DFT results

Crystal, Symmetry, Case, Theory, Remark, Formation energy [eV]
rhombohedral ScGaAl2O6, No. 146, "neutral Ga on the Sc site, 40-site supercell, all Δμ = 0 relative to the elemental phases", DFT (PBEsol), -, 4.02
PdNiAs, P31m, "neutral Ni vacancy, 27-atom cell, from the pure elements", PET-OMat-S (machine-learned potential), -, 0.45
trigonal Zr2S3Te, No. 156, "neutral Zr-site vacancy (3-fold site), 24-site supercell, all Δμ = 0 relative to the elemental phases", PET-OMat-S (machine-learned potential), doubtful: it includes the strain energy of another functional's geometry, 3.51
trigonal InGaAlP3, No. 156, "neutral P on the Ga site, 24-site supercell, all Δμ = 0 relative to the elemental phases", DFT (PBE), -, 2.44
trigonal In5GaPAs5, No. 156, "neutral As-site vacancy (site 5 of 5), 36-site supercell, all Δμ = 0 relative to the elemental phases", DFT (r2SCAN), -, 2.84
WMoS4, P-6m2, "neutral Cu interstitial, 24-atom cell, from the pure elements", DFT-LDA, doubtful: it includes the strain energy of another functional's geometry, 1.44
CdO, F-43m, "neutral Cd vacancy, 32-atom cell, O-rich", SevenNet-l3i5 (machine-learned potential), -, 2.10
rhombohedral Fe4Si3Ge, No. 146, "neutral Fe on the Si site, 32-site supercell, all Δμ = 0 relative to the elemental phases", DFT (r2SCAN), "doubtful: the cells may be in different spin or electronic states, so their differences needn't come from the stated change", 0.37